Calculated properties

crystal & space group & system & functional & remark & result \\
\hline
bare, unpassivated amorphous InGaZnO4 & - & C atom (in C2H5; bonded to 2 H and C, and to In of the surface) of reacted ZnEt2 (split into C2H5Zn (on O) and C2H5 (on In)), adsorbed at an areal density of 0.86/nm² & r2SCAN+rVV10 & one small patch, and a learned potential made the glass; other products may be lower & d(C–H) 1.09 Å; C-C bond distance 1.53 Å; bond length between adsorbate C and surface In 2.16 Å; vertical distance above the highest heavy atom of the adsorbate-free surface 1.0 Å \\
SiCl4 adsorbed on GaN(0001), with NH2 on three in four of the top Ga atoms and NH3 on the rest & - & coverage 0.95 per nm², reacted: split into SiNH2Cl3 (with NH2 from the surface, unbound) and Cl (on Ga), 1 Si-Cl bond opened & HSE06-D3//r2SCAN+rVV10 & not checked against measurements; the slab has an unscreened polarization field; other products may be lower & E_ads for reactive adsorption from the gas phase (negative if exothermic) -1.70 eV \\
second intermediate in the aqueous cleavage of the Si-Si bond of SiF-Si across the dimer of a nine-atom cage cut from Si(100) and capped with H (a cluster model of silicon) by HF & - & 3 further explicit waters, etchant at 1 mol/L, associative path; at this point: with the bond broken and a new group on the center & B3LYP-D4/C-PCM & - & interatomic distance r(Si-Si) for the bond to the departing group 4.315 Å \\
reaction HCl + Ti(OH)3(OHf(OH)3) → HfCl(OH)3 + Ti(OH)4 in aqueous solution & - & undissociated solutes at 1 mol L⁻¹ in pure water, no explicit solvent molecules & DLPNO-CCSD(T)/CBS//B3LYP-D4 plus ωB97M-V/SMD solvation & checked against only a few measurements & Gibbs free energy of reaction at 25 °C -16.8 kJ/mol \\
α-quartz SiO2 & P3221, trigonal & Sn-Mg pair (Sn_Si–Mg_Si), N↑ − N↓ equivalent to 1 μB at q = +1 and 0 μB at q = 0 & r²SCAN & it has rearranged away from the named sites; the same atoms are lower as another defect; from an extrapolated curve; such values missed their lab check & reorganisation energy λ for q = +1, starting at the q = 0 equilibrium geometry 1.13 eV; Huang–Rhys factor S for relaxation in charge state +1 from the geometry of charge state 0 34 \\
surface-fluorinated monoclinic HfO2(-111) (F coverage: 18.3 atoms/nm²) & - & ligand transfer F* + SiCl4 → Cl* + SiFCl3, which hands Cl to a top Hf atom (originally bonded to 5 F and 3 O; already with 1 Cl in place of as many F), periodic surface cell, 1.31 nm² in area & transition-state theory on r2SCAN+rVV10 & this method missed its lab check on barriers; a higher saddle may lie on the way; the products lie above the transition state; the starting surface has a lower form; the surface is metastable, as it has a lower form & log10 of the reaction rate per free site (s⁻¹) from the gas at 1 Torr and 150 °C -9.9; log10 of the reaction rate per free site (s⁻¹) from the gas at 1 Torr and 250 °C -8.0; log10 of the reaction rate per free site (s⁻¹) from the gas at 1 Torr and 350 °C -6.6; log10 of the rate coefficient in s⁻¹ for crossing the activation barrier from the adsorbed state, 150 °C -3.8; log10 of the rate coefficient in s⁻¹ for crossing the activation barrier from the adsorbed state, 250 °C -1.0; log10 of the rate coefficient in s⁻¹ for crossing the activation barrier from the adsorbed state, 350 °C 0.9 \\
a Ge dangling bond (backed by two Ge and one O) near the interface of GeO2 on Ge(001) & - & 0.9 Å into the Ge from interface 1, total charge 0, reaction: Ge• + H2 → Ge-H + H & HSE06 + transition-state theory with a kT/h prefactor & one path at one site in one model; the released atom ends up bonded, not free; not checked against measurements & decadic logarithm of the forward rate constant in 1/s, corrected for zero-point energy, at 125 °C -1.9; decadic logarithm of the forward rate constant in 1/s, corrected for zero-point energy, at 400 °C 4.4 \\
Pbcn-phase Hf0.5Zr0.5O2 with Al and Ta substituting 3.12% and 3.12% of the cations, respectively & - & zero external stress, random alloy modelled by one Hf15Zr15AlTaO64 SQS & r2SCAN+rVV10 & - & volume per cation 36.15 Å3 \\
formation of CO* and an adsorbed hydrogen atom from HCO* on silicon-terminated C49-type TiSi2(021) (Miller indices for a < c < b) & - & - & harmonic transition-state theory on RPBE//rev-vdW-DF2 & - & lg(k_fwd/s⁻¹) at 200 °C 2.4; lg(k_fwd/s⁻¹) at 300 °C 4.3; lg(k_fwd/s⁻¹) at 400 °C 5.5; base-10 logarithm of the per-site reverse rate constant in s⁻¹ at 300 °C and unit coverages 1.3 \\
gas-phase dissociative ionization e⁻ + WCp(CO) → WCp + CO⁺ + 2 e⁻ & - & - & B2GP-PLYP-D3(BJ)//ωB97X-D3(BJ) & not checked against measurements; a ground state's spin is unsure; a structure keeps a stray imaginary mode & thermochemical threshold at 0 K 16.30 eV \\
amorphous phase of In-Ga-Zn-O with 1:3:6 cation stoichiometry & - & O atom (neighbours Zn at 1.96 Å (which has 3 O), Zn at 1.99 Å (4 O), Zn at 2.03 Å (4 O), Zn at 2.28 Å (5 O); 6.05 Å from the defect) at an O vacancy holding one H (charge 0; as H on metal; the missing O was bonded to 1 In and 2 Zn; nearest metals Zn at 1.8 Å, In at 2.2 Å, Zn at 2.5 Å, Zn at 2.8 Å and Zn at 3.0 Å) & HSE06 on r2SCAN geometries & a learned potential made the glass; it may ionize in a larger cell; this form is never the stable one in HSE06 & s contribution to the local spin moment in the PAW sphere 0.005 electrons; atomic p spin population (PAW sphere) 0.030 electrons \\
reaction MoCp(NH)* → Mo(Cp)* + NH* on Mo/N-terminated β-Mo2N(001) & - & - & rev-vdW-DF2 & - & Mo–N distance in the transition state, breaking bond 2.83 Å; imaginary frequency of the transition state (magnitude, rigid slab) 276 cm^-1; q_Bader(ads) at the TS -0.57 e; zero-point energy correction to the forward activation energy -0.06 eV \\
gaseous MoO(Me-amd)⁺ & - & singlet, cation of: (N,N'-dimethylacetamidinato)oxomolybdenum & B2GP-PLYP-D3(BJ)//ωB97X-D3(BJ) & - & singlet–triplet electronic energy gap (ET − ES) 0.22 eV \\
MgO & Fm-3m, cubic & interstitial Cu diffusion, path: the lowest for long-range travel, charge +1 & r²SCAN & it may have changed its form; not checked against measurements & migration energy at +1% strain under uniaxial stress along [110], most favorable orientation 0.087 eV \\
pseudomorphic W on Nb(100) & - & 2 monolayers & r2SCAN+rVV10 & - & surface work function 4.13 eV; nearest-neighbor distance from the first layer to substrate Nb 2.87 Å; Bader charge per atom in the first layer -0.26 e; absolute Hirshfeld spin moment per atom of the top layer 0.60 μB; top-layer d-band center, εd − EF 0.11 eV \\
InCl + F⁻ channel of DEA to gaseous InFCl & - & - & ωB97M-V//ωB97X-D3(BJ) & not checked against measurements & thermochemical threshold at 0 K -0.63 eV \\
Si(111), with one H on each top Si atom & - & etch step (*Si)3Si• + NF3(g) → (*Si)3SiF + NF2(g) (the dangling bond taking F from NF3), 1.15 nm² cell & RPBE//r2SCAN+rVV10 & r2SCAN+rVV10 missed its lab check on barriers; semilocal DFT tends to lower or remove radicals' barriers & Ea (from the adsorbed state) 0.02 eV; ETS (relative to separated reactants) 0.17 eV; transition-state energy relative to the adsorbed products 3.10 eV; overall energy barrier (largest increase from any state to a subsequent one, including desorption) 0.17 eV \\
gas-phase ion-pair formation e⁻ + Ir(acac)(chd) → Ir(chd)⁺ + acac⁻ + e⁻ & - & acac: acetylacetonato, chd: 1,3-cyclohexadiene & B2GP-PLYP-D3(BJ)//ωB97X-D3(BJ) & not checked against measurements & thermochemical threshold at 0 K 8.57 eV \\
ZrSiO4 & I41/amd, tetragonal & Si vacancy (V_Si), charge -3, spin 1/2, about Cs symmetry, nucleus: Si with 4 O at 1.62 to 1.63 Å, 3.74 Å from the atom with the most spin & DD-PBE0 on HSE06 geometries & this charge is never the stable one & integrated spin magnetization in the atom's Voronoi volume 0.009 electrons \\
F/Cu(111) at a coverage of 4.6 atoms/nm² & - & recoil ejection of CuF from the surface, kick along the outward normal to the group CuF as a whole with ligands that it shared with its neighbours, which has 9 Cu-Cu and 2 F-Cu bonds to the surface and whose Cu lies 1.45 Å below the highest atom, 0.66 nm² cell at 0 K, one trajectory after a recoil of 5.387 eV & r2SCAN molecular dynamics & may be off, as the trajectory didn't conserve energy well & potential energy gained by the system at time 15.4 fs 0.64 eV; potential energy gained by the system at time 30.9 fs 1.24 eV; potential energy gained by the system at time 50.48 fs 2.28 eV; potential energy gained by the system at time 70.04 fs 3.13 eV; potential energy gained by the system at time 92.92 fs 3.76 eV; potential energy gained by the system at time 122.34 fs 4.29 eV \\
V_O in amorphous In-Zn-O (In:Zn = 1:1 at. ratio) & - & structure 5, 162 atoms per cell, EF = EC, μ = ½E(O2) & HISS & a learned potential made the glass; not checked against measurements; corrected for the glass's own relaxation & ΔEf of the most stable configuration among the sites, q = +2 2.51 eV \\
RhAl & Pm-3m & free-standing 0.84 nm thick (110) film, 4 atomic layers & r²SCAN & - & N(EF) 0.429 states/(eV atom) \\
β-Si3N4 & - & Pt substitutional on Si (Pt_Si), N↑ − N↓ equivalent to 1 μB at q = -1 and 0 μB at q = -2 & HSE06 & the spin is unsure; such energies were too low in their lab check & classical (Franck-Condon) emission energy for radiative electron capture at charge -1 1.75 eV; vertical photoionization energy for electron emission from charge state -2 3.48 eV; vertical emission energy for radiative hole capture at charge state -2 2.29 eV; vertical absorption energy for exciting a valence band electron to the defect at charge -1 4.02 eV \\
gas-phase reaction GaMe2(CH2Ph) → GaMe2 + CH2Ph & - & - & a collision-limit estimate on CCSD(T)//PBE0-D3(BJ) & not checked against measurements & upper-limit estimate of log10(k∞ / s⁻¹) at T = 200 °C -11.0; upper-limit estimate of log10(k∞ / s⁻¹) at T = 300 °C -5.7; upper-limit estimate of log10(k∞ / s⁻¹) at T = 400 °C -1.9 \\
gaseous CFCl2Br & - & name: bromodichlorofluoromethane & ωB97M-V//ωB97X-D3(BJ) & not checked against measurements & first adiabatic ionization energy (cation fragmented but still loosely held together) 10.35 eV; adiabatic electron affinity 1.21 eV; anion vertical detachment energy 2.94 eV \\
gas-phase dissociation Sb(SiMe3)3 → Sb(SiMe3)2 + SiMe3 & - & - & ωB97M-V//ωB97X-D3(BJ) & not checked against measurements & energy required to break the bond at T = 0 K 2.81 eV \\
RbAu4In2 & I4/mcm & r2SCAN structure & PBEsol + Boltzmann transport with a constant mean free path & the same calculation in r2SCAN missed its lab check; the mean Hall coefficient's sign depends on the scattering that is assumed; so anisotropic that a polycrystal's value can lie far from the mean & ordinary low-field Hall coefficient RH for B ∥ a at 295 K (negative for electrons) -5.65 ×10⁻¹⁰ m³/C; RH (ordinary, B → 0, B ∥ c, T = 295 K, negative if electron-like) -2.92 ×10⁻¹⁰ m³/C; orientationally averaged weak-field ordinary Hall coefficient at 295 K -4.74 ×10⁻¹⁰ m³/C \\
3C-SiC & F-43m, cubic & interstitial Ti atom (Ti_i) & r²SCAN & the spin is unsure; a lower state may be missing & unpaired electron number in the q = +4 state 0.0; unpaired electron number in the q = +3 state 1; Ti site-projected magnetic moment inside the PAW augmentation sphere, defect charge +3 0.28 μB \\
electron-induced heterolysis MoCl4(OH) → MoCl4⁺ + OH⁻ in the gas phase & - & - & r2SCAN-D4//ωB97X-D3(BJ) & not checked against measurements & thermochemical threshold at 0 K 9.65 eV \\
(111)-oriented bixbyite-phase In2O3 with HCl adsorbed on its previously bare surface at an areal density of 1.7 nm⁻² & - & periodic surface cell, 1.78 nm² in area & r2SCAN+rVV10 & - & valence band edge of the slab, referenced to the vacuum level -6.44 eV; E_CBM − E_vac of the slab -4.99 eV \\
3C-GaP & - & Sb substitutional on Ga (Sb_Ga), growth conditions chosen to minimise the dopant's formation energy, chemical potentials of 0 eV (Sb) and -1.05 eV (Ga) referenced to the elements & r2SCAN with HSE06 band edges & the defect may not keep this charge in a larger cell; an unsure finite-size correction; not checked against measurements & formation energy at the VBM for charge state -4 12.08 eV \\
sapphire (Al2O3) & - & vacancy-F pair (V_O–F_O), most favourable atomic arrangement for each defect charge & DD-r2SCAN & not checked against measurements & relaxation volume in charge state 0 3.8 Å3 \\